Simulation summary

the transition state of the gas-phase ligand exchange SiH3N(CH3)2 + Zn(C2H5)2 → SiH2(CH2CH3)(N(CH3)2) + ZnH(C2H5), singlet path by ωB97X-D3(BJ) => interatomic distance R(Si-H) of the cleaving bond 1.58 angstrom, Mayer bond order of the breaking Si–H bond 0.70, interatomic distance R(Zn-C) of the cleaving bond 2.21 angstrom, Mayer bond order of the breaking Zn–C bond 0.42, distance between the Si and C atoms of the bond being made 2.20 angstrom, Mayer's bond order for the nascent silicon-carbon bond 0.61
gaseous SiH(OEt), name: ethoxohydridosilicon by ωB97X-D3(BJ) => center-to-ligand Si-H separation 1.545 angstrom, r(Si-O) 1.639 angstrom, H-Si-O bond angle 97 degrees